First-principles data

* SiSTe in P2_1/c, atomically thin sheet, 2-layer slab: vdW-DF-cx electron affinity 3.31 eV